Q: What does r²SCAN ΔSCF on r²SCAN+rVV10 geometries give for a surface Hf atom (bonded to 6 O, and to N of the adsorbate; 1.8 Å below the adsorbate-free surface's top heavy atom) beside the adsorbed product of the step O-Hf(C5H5)(NMe2)2* + H2O → O-Hf(C5H5)(NMe2)(OH)* + HNMe2 (earlier: HfCp(NMe2)3 binds at O-H and loses NMe2 as HNMe2) on hydroxyl-covered monoclinic HfO2(-111) with OH densities of 2.3 nm⁻² (terminal) and 2.3 nm⁻² (bridging) (adsorbed at an areal density of 0.76/nm²) (remark: its lab check passed, but had no case like this; the product may have lower forms; less sure for a transition metal in a compound)?
A: The hafnium 4f7/2 core-electron binding energy shift (ΔCEBE) from the same level in the substrate is 0.03 eV, the Hf 4f7/2 initial-state shift vs. the substrate line is 0.05 eV and the final-state component of the Hf 4f7/2 CLS (referenced to the substrate line) is -0.02 eV.

Q: What does PBEsol on r²SCAN+rVV10 geometries give for an unsupported (110) nanosheet comprising 6 cationic layers of t-ZrO2 (P42/nmc) (Miller indices referred to a 3.6 × 3.6 × 5.2 Å cell, 1 NH3 adsorbed per 26 Å² surface cell on each side) (remark: not checked against measurements; it may have no barrier to the lower form; only metastable)?
A: The E_surf (mean of both faces, relative to the crystal and free NH3 at 0 K) is 1.15 J m-2, the E − E_ref (ref.: bulk monoclinic P21/c with isolated NH3 at 0 K) is 396.2 meV per cation and the mean NH3 uptake energy per molecule, relative to the adsorbate-free film (negative if downhill) is -1.107 eV.

Task: estimate the r2SCAN meta-GGA result for an O atom (neighbours Ga at 1.86 Å (which has 5 O), Zn at 1.96 Å (4 O), In at 2.08 Å (6 O); 2.16 Å from the defect) at an O vacancy (charge +2; the missing O was bonded to 2 In and 1 Ga; nearest metals In at 2.2 Å, In at 2.5 Å, Ga at 3.0 Å, Ga at 3.1 Å and In at 3.3 Å) in non-crystalline In–Ga–Zn oxide with [In]:[Ga]:[Zn] = 3:1:2 (remark: such values missed their lab check; a learned potential made the glass; includes a lasting rearrangement of the glass).
Answer: ¹⁷O quadrupole coupling constant (C_Q) 3.63 MHz and quadrupolar asymmetry parameter ηQ 0.47

Q: What does GGA-PBEsol give for polar orthorhombic (Pca21) ZrO2 with Si on 6.25% of the cation sites ((001) film at -2% biaxial strain, one quasi-random Zr30Si2O64 cell, single domain, axis 1 the long one and 3 along the polarization as counted from fluorite) (remark: not checked against measurements)?
A: The elastic modulus C44 is 75 GPa, the elastic modulus C55 is 58 GPa and the elastic modulus C66 is 107 GPa.

Q: What does r²SCAN+rVV10 give for H2O adsorbate on a clean NiAl(110) substrate (associative (non-dissociative) adsorption at 1.08 nm⁻²) (remark: this method missed its lab check)?
A: The energy of adsorption, negative when adsorption is favorable is -0.64 eV.

Task: estimate the LAK on r²SCAN geometries result for a Zn atom (bonded to 4 O; to 5 O without the defect; 2.11 Å from the defect) at an O vacancy (charge 0; the missing O was bonded to 2 Ga and 1 Zn; nearest metals Ga at 1.5 Å, Ga at 1.6 Å, Zn at 2.1 Å, Zn at 3.4 Å and Ga at 3.5 Å) in amorphous In-Ga-Zn oxide (In:Ga:Zn = 1:2:1) (remark: such values missed their lab check; a learned potential made the glass).
Answer: nuclear quadrupole coupling constant C_Q of ⁶⁷Zn -25.7 MHz

Task: estimate the r2SCAN meta-GGA result for an O atom (bonded to 2 Ga and 2 Zn; 3.01 Å from the defect) at an O vacancy (charge 0; the missing O was bonded to 3 Ga; nearest metals Ga at 1.5 Å, Ga at 1.7 Å, Ga at 2.3 Å, Ga at 3.1 Å and Zn at 3.1 Å) in non-crystalline In–Ga–Zn oxide with [In]:[Ga]:[Zn] = 1:4:1 (remark: not checked against measurements; a learned potential made the glass; with the core hole its sign may differ).
Answer: initial-state oxygen 1s core-electron binding energy minus its mean value in the film without defects 0.41 eV and initial-state contribution to the O 1s binding energy shift, referenced to the same atom with no defect present -0.13 eV

Q: What does r2SCAN meta-GGA give for one N atom replacing one O atom in amorphous In-Ga-Zn oxide (In:Ga:Zn atomic ratio 5:1:3) (remark: a learned potential made the glass; not checked against measurements, and a related check on crystals missed; the sites that gave a value needn't be typical)?
A: The width (standard deviation) of the distribution over sites of V_O filling energies (from half a molecule of N2, charge going from 0 to -1, EF = E_CBM) is 0.84 eV and the width (standard deviation) of the distribution over sites of V_O filling energies (from half a molecule of N2, charge going from +2 to -1, EF = E_CBM) is 0.91 eV.

Task: estimate the HSE06 (partly with r²SCAN force constants) + T-matrix and Boltzmann transport result for Cd_Ga in cubic gallium monoarsenide (-1 charge state, 1 × 10²⁰ defects per cm³, excluding phonon scattering by free carriers) (remark: the same calculation in r2SCAN missed its lab check on dopants that give free carriers; the defect's scattering is probably a little low).
Answer: phonon thermal conductivity degradation (T = 300 K) 37 % and excess thermal resistivity at 300 K 13 m K/kW

Task: estimate the LAK on r²SCAN geometries result for an O atom (bonded to 2 In and 2 Zn at 1.98 to 2.21 Å) in non-crystalline In-Zn oxide of metal composition In:Zn = 2:1 (quenched, defect-free, sample ID 2) (remark: such values missed their lab check; a learned potential made the glass).
Answer: ¹⁷O quadrupole coupling constant (C_Q) -3.02 MHz

Q: What does ωB97M-V with measured sublimation enthalpies give for the reaction 2 MoOF4(g) + 3/2 N2H4(g) → Mo(s) + MoO2F2(g) + 3/2 N2(g) + 6 HF(g) (remark: this method missed its lab check)?
A: The ΔH_298K for the reaction is -0.87 eV.

Task: estimate the LAK + Landauer transport result for Σ11 (113)[1-10] symmetric tilt grain boundary of CaF2-structured CoSi2 with substitutional W on Co sites (GB solute coverage = 1.07 atoms nm⁻²) (remark: the same calculation in r2SCAN missed its lab check on pure metals' clean boundaries; may not be converged).
Answer: ΔγGB (specific resistance change from the clean GB) -0.23 fΩ m², area-specific resistance 1.83 fΩ m², mean electron reflection probability 59.2 % and Landauer–Büttiker conductance per unit area 0.3239 ×10¹⁵ S/m²